a-InGaZnO4 (low density, 4.75 g/cc), Ga atom (bonded to 4 O; 3.90 Å from the defect) at an O vacancy holding one H (charge -1; as H on metal; the missing O was bonded to 1 In and 2 Ga; nearest metals Ga at 1.6 Å, Ga at 1.8 Å, In at 2.3 Å, Zn at 3.2 Å and Zn at 3.2 Å) / r²SCAN (remark: not checked against measurements; a learned potential made the glass; metals trap two of the electrons, and in HSE06 such forms are almost never as stable as charge +1; without the cell's charged background, about 0.2 eV higher per unit of positive charge; with the core hole its sign may differ) / Ga 1s binding energy shift without final-state effects, relative to the Ga average in the defect-free film -0.17 eV / Ga 1s binding energy shift without final-state effects, relative to the same atom in the absence of the defect -0.01 eV